DFT results

| formula | symmetry | system | method | remark | result |
|---|---|---|---|---|---|
| bare Al(111) slab | - | surface Al atom (bonded to 9 Al, and to B of the adsorbate; 0.1 Å above the adsorbate-free surface's top heavy atom) beside the adsorbed product of the step BH3 → BH2* + H*, at a coverage of 0.91/nm² | r²SCAN on r²SCAN+rVV10 geometries | the product may have lower forms | Bader charge of Al (ground state) 0.73 e; Bader charge of Al (with the core hole, counting its charge) -0.90 e |
| a-Al₂O₃ (7.2 F/nm²) | - | surface Al atom (bonded to F and 2 O, and to C of the adsorbate; 1.1 Å below the adsorbate-free surface's top heavy atom) beside reacted CF2 (split into CF (on Al and O) and F (on Al)), at a coverage of 0.90/nm² | r²SCAN on r²SCAN+rVV10 geometries | one small patch, and a learned potential made the glass; the surface is metastable, as it has a lower form; other products may be lower | Bader charge of Al (ground state) 2.47 e; Bader charge of Al (with the core hole, counting its charge) 2.89 e |
| Au | Fm-3m | Al migration by the vacancy mechanism, on Au's site, paired with a vacancy of Au | r2SCAN | - | Bader charge of Al (at the transition state) 1.98 e; magnetic moment of Al (at the transition state) 0 μB; relaxation volume (at the transition state) -6.2 Å³; shortest Al-Au distance (at the transition state) 2.50 Å |